BaZnP2O7 [P-1], valence-band holes
functional: r2SCAN + SOC
remark: The holes are so heavy that they may hop rather than move in bands, which the calculation assumes
Seebeck coefficient at 300 K (doping 1e+18 per cm³): 719 μV/K
Seebeck coefficient at 300 K (doping 1e+19 per cm³): 520 μV/K
Seebeck coefficient at 300 K (doping 1e+20 per cm³): 322 μV/K
Seebeck coefficient at 300 K (doping 1e+21 per cm³): 125 μV/K

BaAg2SiSeS3 [P1], mobile electrons
functional: r2SCAN + SOC
Seebeck coefficient at 300 K (doping 1e+18 per cm³): -332 μV/K
Seebeck coefficient at 300 K (doping 1e+19 per cm³): -151 μV/K
Seebeck coefficient at 300 K (doping 1e+20 per cm³): -46 μV/K